Task: estimate the r2SCAN+rVV10 result for GeSe (space group C2/m).
Answer: formation energy from the elements -0.20 eV per atom
When GeSe (Pnma) is measured, the formation enthalpy is -50.3 kJ/mol, or -0.26066 eV/atom (298.15 K).